DFT results

compound & symmetry & case & functional & remark & excess potential energy ΔE_pot over the pristine lattice at the trajectory's highest-energy snapshot [eV] \\
\hline
silicon nitride & - & struck N lattice atom, β-Si3N4 lattice, site on a triad axis, 3-fold coordinated by Si, cell size 182 atoms, temperature 0 K, recoil misaligned from [-1010] by ca. 3° and aimed 50° off a bonded neighbour, Si atom at a lateral offset of 1.3 Å and a forward distance of 1.1 Å, one event with 14.3 eV transferred to the struck atom & r2SCAN & not checked against measurements & 12.37 \\
silicon & Fd-3m, no. 227 & struck Si lattice atom, E_PKA = 14.3 eV, one run, T = 0 K, 144 atoms, CN = 4 (Si), initial velocity along [0.84 -0.49 -1], 15° off the PKA→bonded neighbor vector, impact parameter b = 0.6 Å to Si 2.3 Å ahead & HSE06 on r2SCAN geometries & not checked against measurements & 12.46 \\